## Ni2Cu2LuLa [P-3m1, no. 164]
r²SCAN results
E_form: -0.27 eV/atom

## Fe2Co4AlZn [P4/nmm]
r²SCAN results
E_form: -0.24 eV/atom

## Zr3MgC [Pm-3m, no. 221]
SCAN results
reflectance R at λ = 589 nm: 46.59 %
refractive index at a wavelength of 589 nm: 3.611
extinction coefficient k at 589 nm: 2.404
refractive index at a wavelength of 193 nm: 1.802
extinction coefficient k at 193 nm: 2.149

## PtCeSi [I41md, no. 109], under 3 GPa pressure
rVV10+SOC results
DOS near EF (about ±0.2 eV): 2.048 states/eV per atom